{"compound": "AlSc", "space_group": "Pm-3m", "system": "V_Al–B complex, B coordinated by 8 Sc and 6 Al", "method": "RPBE on rescaled r2SCAN geometries", "remark": "not checked against measurements", "E_b of interstitial B to the vacancy (no ZPE, E_b > 0 for attraction) [eV]": 0.45, "energy released when the vacancy captures an interstitial B atom (positive if exothermic, with r²SCAN zero-point correction) [eV]": 0.52}